| Compound | Symmetry | System | Method | Remark | Computed Eg [eV] | observed |
|---|---|---|---|---|---|---|
| La2YO3 | P-3m1 | -2.4% biaxial strain in the (0001) plane | HSE06 | - | 0.00 | - |
| AlSBr | C2/m | same cell size and shape as AlSCl | HSE06+D3(BJ) | - | 4.25 | - |
| Ta2HfVN4 | P4mm | - | HSE06 | - | 0.00 | - |
| AcScTeO6 | P312 | uniaxial strain ε = +2% along [0001] | r2SCANh | - | 4.65 | - |
| BePbCd2S4 | I-42m | - | DD-PBE0 | - | 1.90 | - |
| V4CN | C2/m | on the lattice of Ta4CN | HSE06 | - | 0.00 | - |
| Ti3ReNi2 | P4/mmm | - | optB88-vdW | - | 0.00 | - |
| ZrPd2 | Fddd | - | HSE06 | - | 0.00 | - |
| elpasolite Cs2KScCl6 | Fm-3m | - | HSE06 | - | 5.71 | - |
| YFe2Ga2C | P4/mmm | - | HSE06 | - | 0.00 | - |
| SrRhSi | P4/nmm | on the lattice of SrCoSi | HISS+SOC | - | 0.00 | - |
| Al5As2Bi3 | R3m | - | MN15 | - | 1.53 | - |
| MgAu2SnSe3Te | Cm | - | r2SCAN | doubtful: the gap is so narrow that the bands may be crossed or inverted | 0.10 | - |
| Pd9CdIn2 | P-3m1 | - | HSE06 | - | 0.00 | - |
| Mg3CuZn2 | P4/mmm | - | HSE06 | - | 0.00 | - |
| CaRuRhP2 | I-4m2 | same cell size and shape as SrRuRhP2 | HSE03 | - | 0.00 | - |
| NaO | P63/mmc | - | LC-ωPBE | - | 9.72 | - |
| AlB3N3Sb | R3m | on the lattice of AlB3N3As | PBEsol | - | 0.00 | - |
| TaVN | P31m | - | rSCAN | - | 0.00 | - |
| WMo2S5Te | P3m1 | (0001) biaxial strain, ε = +1% | HISS+SOC | - | 0.00 | - |
| Sc2GaAl2N5 | R-3m | same cell size and shape as Sc2InAl2N5 | r2SCAN0 | - | 2.78 | - |
| BeCd2S3 | P3m1 | - | HSE06 | - | 2.53 | - |
| KY2F7 | Cmmm | - | DD-PBE0 | - | 12.09 | - |
| TaNi2Al | Fm-3m | - | HSE06 | - | 0.00 | band gap = 0 eV (Heusler, a metal, no gap) |